Task: estimate the HISS result for LaMoN2 (P4/mmm).
Answer: computed band-gap energy 0.0 eV

Task: estimate the HISS result for a (100) slab of AgBS2 (~13 Å thick, indexed on the ordered crystal's axes, outermost S replaced by Se).
Answer: computed band-gap energy 2.6 eV